First-principles data

* reaction MoH2Cp2* → MoH2(cyclo[CCHCHCHCH])(Cp)* + H* on Si-terminated tetragonal MoSi2(112) precovered with 4.8 CH3 per nm², simulation cell of 1.65 nm² in the surface plane: rev-vdW-DF2 (remark: this method missed its lab check on clean surfaces' barriers) reaction barrier measured from the adsorbed reactant 1.55 eV, transition-state level on the energy profile, with the gas-phase reactant as zero 1.11 eV
* amorphous indium gallium oxide with an atomic In:Ga ratio of 2:1, O atom (bonded to 4 In; 2.57 Å from the defect) at interstitial H (charge +1; as a hydroxyl; nearest metals In at 2.5 Å, In at 2.7 Å, In at 2.7 Å, In at 2.8 Å and In at 2.9 Å): r2SCAN (remark: not checked against measurements; a learned potential made the glass; without the cell's charged background, about 0.2 eV higher per unit of positive charge; with the core hole its sign may differ) initial-state chemical shift of the O 1s binding energy from its mean in the defect-free film 0.16 eV, change in the atom's initial-state O 1s binding energy on introducing the defect 0.03 eV